Simulation summary

Crystal; Space group; Case; Method; RMS displacement of K along one axis at 298 K (r2SCAN+rVV10) [Å]
rhombohedral Cs2K2P2Zn; R-3m; element: K; r²SCAN+rVV10, harmonic; 0.194
rhombohedral CdK4P2; R-3m; element: K; r²SCAN+rVV10, harmonic; 0.176